DFT results

compound; space group; case; theory; result
rutile vanadium dioxide; No. 136; (001) surface, 4.2 Å film; WC; surface energy 1.8 J/m2
TiNb2MoN4; No. 187; (11-20) surface, 5.8 Å film; GGA-PBE; density of states within about 0.2 eV of the Fermi level 0.693 states/eV per atom